wurtzite GaN, As_N-V_Ga complex, charge -2, spin 1/2, about Cs symmetry, nucleus: Ga with 3 N at 1.95 to 1.97 Å and 1 As at 2.36 Å, 2.36 Å from the atom with the most spin, mean of 2 alike / r2SCAN on HSE06 geometries (remark: the isotropic part lacks core polarization; in a test radical the isotropic part was over 25% off the all-electron value) / Fermi contact term for ⁶⁹Ga 77.0 MHz / anisotropic part (A∥ − a_iso)/2 of the ⁶⁹Ga hyperfine interaction 11.4 MHz